Computed values

- monoclinic Tb4Fe2O9 (space group P21/c): r²SCAN bulk modulus 126 GPa